DFT results

In experiments on unstrained MgO (Fm-3m), the band gap is 7.8 eV (direct). At the AM05 level, MgO in P3m1 (sheared by +3.6% between the [1-100] and [11-20] axes) shows a computed band gap of 3.29 eV. According to hybrid DFT (HSE06), Ge₂AlTaO₆ in Pmm2 has a computed band gap of 2.92 eV. At the DFT-LDA level, TaNiCo in P6₃/mmc shows a computed band gap of 0.00 eV. At the hybrid DFT (HSE06) level, SrCa₂Se₃ in P-3m1 shows a computed band gap of 3.00 eV. In the lab, BaO (Fm-3m) shows a band gap of 4.2 eV (single crystal). At the GW (G0W0@PBEsol) level, BaO in P6₃/mmc (starting prototype: wurtzite) shows a computed band gap of 3.36 eV. Experimentally, unstrained GeSe2 (amorphous) has an optical gap of 2.1 eV (298 K). At the rev-vdW-DF2 level, GeSe₂ in C222 (with the lattice vectors of SiSe₂) shows a computed band gap of 0.00 eV. In the lab, unstrained Si3N4 (γ, spinel, Fd-3m) shows a band gap of 5.05 eV (direct). At the DD-r2SCANH level, γ-Si₃N₄ (uniaxial [111] strain of +3%) shows a computed band gap of 5.06 eV. According to mBEEF, CsH₂I in Pmmn (+2.4% (001) biaxial strain, out-of-plane dimension fixed) has a computed band gap of 5.13 eV. According to DFT (PBEsol), Cd₂TiSe₂S₂ in Fmm2 (with the lattice vectors of Cd₂SnSe₂S₂) has a computed band gap of 1.09 eV. According to hybrid DFT (HSE06), Sr₂TeCl₂ in P-3m1 has a computed band gap of 3.88 eV. At the PBEsol0 level, ZnBiI in Cmcm (uniaxial [001] strain of -0.8%) (remark: doubtful) shows a computed band gap of 1.15 eV. At the hybrid DFT (HSE06) level, Ir₂Ag₃ in R-3m shows a computed band gap of 0.00 eV. According to AM05, Ti₃AsN in P6₃/mmc has a computed band gap of 0.00 eV. Experiment gives CuInS2 (phase not stated) a band gap of 1.45 eV (photocathode material). At the hybrid DFT (HSE06) level, CuAu-ordered CuInS₂ in P-4m2 shows a computed band gap of 1.11 eV. According to PBEsol0, Cd₂HgS₂Se in P1 has a computed band gap of 1.90 eV. According to DD-RSH-CAM+SOC, NaLi₂BiI₆ in R3 ((0001) biaxial strain, ε = +3%) has a computed band gap of 2.89 eV.